compound & symmetry & case & method & remark & result \\
\hline
Cd3Zn2S3Se2 & Cm & +1.5% uniaxial strain along [001] & DFT-r2SCAN & - & electron band mass 0.14 m0 \\
SnPbZr₂O₆ & Pmm2, orthorhombic & - & DFT-PBEsol & - & calculated minimum direct energy gap 1.635 eV \\
TiTaMo₂ & P4/mmm, tetragonal & on the lattice of TiTaRu2 & DFT-PBEsol & - & density of states within about 0.2 eV of the Fermi energy 1.111 states/eV per atom; Fermi-surface average of v_F 4.820 10⁵ m/s \\
Ga₃AlN₂AsP & Cm, monoclinic & - & vdW-DF-cx & doubtful & density of states within about 0.2 eV of the Fermi energy 0.083 states/eV per atom \\
half-Heusler YNiBi & F4̄3m, cubic & - & DFT-PBE & - & volume per atom 23 Å³/atom \\
HfTeSe & - & sheet & RPBE & - & electron affinity χ 4.6 eV \\
PtPdGe2 & P21 & - & DFT-PBE & - & density of states within about 0.2 eV of the Fermi energy 0.296 states/eV per atom \\
WMo2ReS8 & P3m1 & -0.5% biaxial strain in the (0001) plane & PBE+D3(BJ) & - & lattice strain Δd/d_0 of the (0001) planes 0.261 % \\